Computed values

Ca4GeSe5 (P21/m), (001) surface by r2SCAN+rVV10 → surface energy 0.31 J/m2
tetragonal AgCd₂GaTe₄ (No. 121), (110) face by r2SCAN+rVV10 → surface energy 0.39 J/m2
rutile hafnium oxide, (110) face by r2SCAN meta-GGA → surface energy 1.26 J/m2
rhombohedral Pb₁₃S₁₄Tc (No. 148), (011̄2) face by r2SCAN+rVV10 → surface energy 0.48 J/m2
triclinic Cl₈GeH₈S₈Zn₇ (No. 1), (100) face by r2SCAN meta-GGA (remark: perhaps lowered by a distortion) → surface energy 0.22 J/m2
monoclinic AlFeLi₂O₄ (No. 7), (110) face by r2SCAN+U (remark: may be polar) → surface energy 1.50 J/m2
orthorhombic Ca₇Cu₈NiO₁₆ (No. 25), (101) face by r2SCAN meta-GGA (remark: may be polar) → surface energy 1.14 J/m2
orthorhombic Ni₅Sc₃Sn₅Zr₂ (No. 44), (150) face, spin-paired calculation by r2SCAN meta-GGA → surface energy 1.55 J/m2
hexagonal B₂Co₃Mg (No. 191), (213̄1) face, spin-paired calculation by r2SCAN meta-GGA → surface energy 2.56 J/m2
CsCaAlTe3 (Cmcm), (152) surface by r2SCAN+rVV10 → surface energy 0.40 J/m2
hexagonal Be₃Cu (No. 194), (101̄0) face by r2SCAN meta-GGA → surface energy 1.84 J/m2
cubic FeGeRhRu (No. 216), (211) face by r2SCAN meta-GGA → surface energy 2.01 J/m2
SrMgCdP2 (P21/m), (101) surface by r2SCAN meta-GGA → surface energy 0.76 J/m2
PbMg2ZrO6 (R3), (10-14) surface by r2SCAN meta-GGA → surface energy 1.13 J/m2
cubic AlAs₄In₃ (No. 215), (331) face by r2SCAN+rVV10 (remark: may be polar) → surface energy 0.92 J/m2
monoclinic Al₂CaMgN₆Si₂ (No. 7), (100) face by r2SCAN meta-GGA (remark: may be polar) → surface energy 2.27 J/m2
monoclinic IrOsP₇Si (No. 7), (101) face by r2SCAN meta-GGA (remark: may be polar) → surface energy 1.45 J/m2
monoclinic O₇SrTi₃ (No. 8), (100) face by r2SCAN meta-GGA → surface energy 0.83 J/m2
monoclinic Ir₂Se₃Te₃ (No. 4), (101) face by r2SCAN+rVV10 (remark: may be polar) → surface energy 0.80 J/m2
triclinic Bi₁₀CuLaO₂₈Ta₄ (No. 1), (110) face by r2SCAN meta-GGA (remark: perhaps lowered by a distortion) → surface energy 0.67 J/m2
AcCu2Si2 (I4/mmm), (102) surface by r2SCAN meta-GGA → surface energy 1.23 J/m2
CsPd2P4 (I4/mmm), (112) surface by r2SCAN meta-GGA → surface energy 0.38 J/m2
tetragonal Ca₃Pt₂ (No. 127), (221) face by r2SCAN meta-GGA → surface energy 0.87 J/m2
cubic Ca₄MgNi (No. 216), (111) face, spin-paired calculation by r2SCAN meta-GGA → surface energy 0.60 J/m2